Ag3HfBr7 (Cm, monoclinic) was studied in SevenNet-l3i5 (machine-learned potential) (remark: without LO-TO splitting), where its highest zone-center phonon frequency equals 214 cm⁻¹.
Within SevenNet-l3i5 (machine-learned potential), Ir3Cu2Zn3 (Immm) (remark: without LO-TO splitting) is found to have a highest zone-center phonon frequency of 233 cm⁻¹.
Within PBEsol, Co2NiIn2 (R3m, rhombohedral) (remark: without LO-TO splitting) is found to have a highest zone-center phonon frequency of 225 cm⁻¹.
CaLiAs (P-6m2, hexagonal) was studied in LDA (remark: without LO-TO splitting), where its highest zone-center phonon frequency equals 475 cm⁻¹.
Au4In (Imma) was studied in PBEsol (remark: without LO-TO splitting), where its highest zone-center phonon frequency equals 157 cm⁻¹.
Cd2Ge3O8 (C2/m, monoclinic) was studied in PBEsol (remark: without LO-TO splitting), where its highest zone-center phonon frequency equals 702 cm⁻¹.
Within AM05, CsK2I3 (P-3m1) (remark: without LO-TO splitting) is found to have a highest zone-center phonon frequency of 115 cm⁻¹.
Within PET-OMat-S (machine-learned potential), Ca2NiGa3Al4 (P-4m2) (remark: without LO-TO splitting) is found to have a highest zone-center phonon frequency of 332 cm⁻¹.
Within rVV10, C6H6N2O2 (Pna21, orthorhombic) (remark: without LO-TO splitting) is found to have a highest zone-center phonon frequency of 3354 cm⁻¹.
Within r2SCAN+D3(BJ), H3Te2 (P1, triclinic) (remark: without LO-TO splitting) is found to have a highest zone-center phonon frequency of 2097 cm⁻¹.
Nb2Ti3Cu4 (P-3m1, trigonal) was studied in PBEsol (remark: without LO-TO splitting), where its highest zone-center phonon frequency equals 246 cm⁻¹.
Fe5CoPt6 (Immm, orthorhombic) was studied in EAM (force field) (remark: without LO-TO splitting), where its highest zone-center phonon frequency equals 235 cm⁻¹.
Within PBEsol, Hf2FeIr (P4/mmm, tetragonal) (remark: without LO-TO splitting) is found to have a highest zone-center phonon frequency of 177 cm⁻¹.
TiSiC2 (P-4m2, tetragonal) was studied in r2SCAN (remark: without LO-TO splitting), where its highest zone-center phonon frequency equals 774 cm⁻¹.
Within PET-OMat-S (machine-learned potential), Ca2FeBiO6 (C2/m, monoclinic) (remark: not the ground state; without LO-TO splitting) is found to have a highest zone-center phonon frequency of 611 cm⁻¹.
NiAl3 (nickel trialuminide) (Pmmm, orthorhombic) (-1.6% biaxial strain in the (001) plane) was studied in PBEsol (remark: without LO-TO splitting), where its highest zone-center phonon frequency equals 363 cm⁻¹.